Calculated properties

| formula | system | method | remark | energy relative to the wurtzite-type (B4) structure [meV per formula unit] |
|---|---|---|---|---|
| ZB GaN containing 8.33% magnesium and 4.17% niobium (cation basis) | 0 GPa, Ga42Mg4Nb2N48 quasirandom supercell, single configuration | HSE06 on r2SCAN+rVV10 geometries | not checked against measurements | 60.6 |
| Si-substituted Al0.67Sc0.33N in the zinc blende structure, 6.25% of cation sites, charge-balanced by empty cation sites (2.08% of cation sites) | 0 GPa, Al28Sc16Si3N48 quasirandom supercell, single configuration | PBEsol | not checked against measurements | 96.4 |
| layered hexagonal (held flat) Al0.67Sc0.33N with Zn on 18.8% of the cation sites and compensating vacancies on 6.25% of the N sites | stress-free, one quasi-random Al23Sc16Zn9N45 cell | r2SCAN | not checked against measurements | 32.4 |
| zinc blende ZnO with Sr on 16.7% of the cation sites | stress-free, one quasi-random Zn40Sr8O48 cell | LDA | not checked against measurements | 27.3 |
| layered hexagonal (held flat) AlN with Sc on 25% of the cation sites, with the dopants filling adjacent basal planes in turn | stress-free, Al36Sc12N48 cell | r2SCAN | not checked against measurements | 141.2 |
| rocksalt Al0.67Sc0.33N co-doped with 2.08% Mg on the cation sublattice and 2.08% O on the anion sublattice | 0 GPa, Al31Sc16MgN47O quasirandom supercell, single configuration | r2SCAN+rVV10 | this method missed its lab check | 94.0 |
| Sc:GaN (layered hexagonal, held planar, 16.7 cat.% Sc, full dopant columns along [0001]) | unstrained Ga40Sc8N48 supercell | LDA | not checked against measurements | 330.9 |
| ZB AlN containing 8.33% calcium and 8.33% germanium (cation basis) | 0 GPa, Al40Ca4Ge4N48 quasirandom supercell, single configuration | r2SCAN | not checked against measurements | 32.0 |
| GaN in the flat-layer P6_3/mmc-type hexagonal structure (planarity imposed), 4.17% of cation sites occupied by Er | 0 GPa, Ga46Er2N48 quasirandom supercell, single configuration | LDA | not checked against measurements | 448.9 |
| cubic zinc-blende AlN with 25% of the cations substituted by Gd | 0 GPa, Al36Gd12N48 quasirandom supercell, single configuration | r2SCAN+rVV10 | not checked against measurements | 109.0 |
| ZB AlN containing 16.7% calcium and 16.7% hafnium (cation basis) | 0 GPa, Al32Ca8Hf8N48 quasirandom supercell, single configuration | LDA | not checked against measurements | 72.0 |
| planar-constrained hexagonal h-GaN with 8.33% of the cations replaced by Ca and 8.33% by Ti | 0 GPa, Ga40Ca4Ti4N48 quasirandom supercell, single configuration | HSE06 on r2SCAN+rVV10 geometries | not checked against measurements | 359.2 |
| La-doped rocksalt AlN with 8.33% of the cation sites substituted | 0 GPa, Al44La4N48 quasirandom supercell, single configuration | r2SCAN+rVV10 | this method missed its lab check | 405.9 |
| Al0.75Sc0.25N in the flat-layer P6_3/mmc-type hexagonal structure (planarity imposed), 16.7% of cation sites occupied by Ga | 0 GPa, Al28Sc12Ga8N48 quasirandom supercell, single configuration | r2SCAN+rVV10 | not checked against measurements | 165.9 |
| magnesium and hafnium co-doped AlN, rocksalt phase, at 4.17% and 4.17% of the cation sites, respectively | 0 GPa, Al44Mg2Hf2N48 quasirandom supercell, single configuration | HSE06 on r2SCAN+rVV10 geometries | the same calculation in r2SCAN+rVV10 missed its lab check | 259.6 |
| ZB GaN containing 12.5% magnesium and 12.5% zirconium (cation basis) | 0 GPa, Ga36Mg6Zr6N48 quasirandom supercell, single configuration | r2SCAN | not checked against measurements | 19.6 |
| layered hexagonal AlN (layers constrained to be planar) with 41.7% of the cations replaced by Sc atoms that fill adjacent basal planes one after another | unstrained Al28Sc20N48 supercell | r2SCAN | not checked against measurements | 19.2 |
| h-BN-like bulk Al0.67Sc0.33N (layers kept flat) with 12.5% of the cations replaced by Zn and 4.17% of the N atoms removed for charge compensation | 0 GPa, Al26Sc16Zn6N46 quasirandom supercell, single configuration | HSE06 on r2SCAN+rVV10 geometries | not checked against measurements | 44.6 |
| Al0.75Sc0.25N in the flat-layer P6_3/mmc-type hexagonal structure (planarity imposed), 4.17% of cation sites occupied by Y | 0 GPa, Al34Sc12Y2N48 quasirandom supercell, single configuration | LDA | not checked against measurements | 83.3 |
| layered hexagonal (held flat) AlN with Ca on 16.7% of the cation sites and Ti on 16.7% of the cation sites | stress-free, one quasi-random Al32Ca8Ti8N48 cell | r2SCAN+rVV10 | not checked against measurements | 167.5 |
| La-doped rocksalt Al0.83Sc0.17N with 4.17% of the cation sites substituted | 0 GPa, Al38Sc8La2N48 quasirandom supercell, single configuration | LDA | the same calculation in r2SCAN+rVV10 missed its lab check | 222.9 |
| ZnO in the flat-layer P6_3/mmc-type hexagonal structure (planarity imposed), 25% of cation sites occupied by Cd | 0 GPa, Zn36Cd12O48 quasirandom supercell, single configuration | r2SCAN+rVV10 | not checked against measurements | 93.7 |
| zinc blende GaN with Sr on 12.5% of the cation sites and Ti on 12.5% of the cation sites | stress-free, one quasi-random Ga36Sr6Ti6N48 cell | LDA | not checked against measurements; sensitive to the k-mesh or electronic state | 20.0 |
| GaN in the flat-layer P6_3/mmc-type hexagonal structure (planarity imposed), 25% of cation sites occupied by Y | 0 GPa, Ga36Y12N48 quasirandom supercell, single configuration | HSE06 on r2SCAN+rVV10 geometries | not checked against measurements | 313.3 |
| cubic zinc-blende Ga0.75Sc0.25N with 2.08% of the cations substituted by La | 0 GPa, Ga35Sc12LaN48 quasirandom supercell, single configuration | LDA | not checked against measurements | 55.2 |
| layered hexagonal (held flat) AlN with Zn on 4.17% of the cation sites and V on 2.08% of the cation sites | stress-free, one quasi-random Al45Zn2VN48 cell | r2SCAN | not checked against measurements | 219.1 |
| ZB ZnO containing 25% lithium and 25% scandium (cation basis) | 0 GPa, Zn24Li12Sc12O48 quasirandom supercell, single configuration | r2SCAN+rVV10 | not checked against measurements | 68.0 |
| rock salt GaN with Sc on 20.8% of the cation sites | stress-free, one quasi-random Ga38Sc10N48 cell | r2SCAN+rVV10 | this method missed its lab check | 532.3 |
| ZB AlN containing 8.33% calcium and 8.33% titanium (cation basis) | 0 GPa, Al40Ca4Ti4N48 quasirandom supercell, single configuration | LDA | not checked against measurements | 49.3 |
| ZB AlN containing 25% zinc and 12.5% tantalum (cation basis) | 0 GPa, Al30Zn12Ta6N48 quasirandom supercell, single configuration | PBEsol | not checked against measurements | 57.0 |
| layered hexagonal (held flat) GaN with Sc on 41.7% of the cation sites, with the dopants confined to every second basal plane | stress-free, Ga28Sc20N48 cell | PBEsol | not checked against measurements | 137.4 |
| Zr-substituted GaN in the zinc blende structure, 6.25% of cation sites, charge-balanced by empty cation sites (2.08% of cation sites) | 0 GPa, Ga44Zr3N48 quasirandom supercell, single configuration | PBEsol | not checked against measurements | 20.2 |